Computed values

Calculations on an O atom (bonded to 2 Ga and 1 Zn; 3.43 Å from the defect) at an O vacancy holding one H (charge +1; as H on metal; the missing O was bonded to 2 Ga and 1 Zn; nearest metals Ga at 1.9 Å, Zn at 2.4 Å, Ga at 2.9 Å, Ga at 3.0 Å and In at 3.5 Å) in amorphous InGaZnO4 with LAK on r2SCAN geometries (remark: such values missed their lab check; a learned potential made the glass) yield a quadrupole coupling C_Q of ¹⁷O of 5.73 MHz.